First-principles data

When ordered Ge0.5Si0.5O2 (I-4) is calculated with r2SCAN (remark: signs depend on the cell's orientation), the NLO coefficient d14 is 1.14 pm/V and the NLO coefficient d31 is -0.54 pm/V. When In5P3S3 (Pmm2) is calculated with r2SCAN (remark: signs depend on the cell's orientation), the NLO coefficient d31 is 39.6 pm/V, the NLO coefficient d32 is -32.1 pm/V and the NLO coefficient d33 is 6.08 pm/V.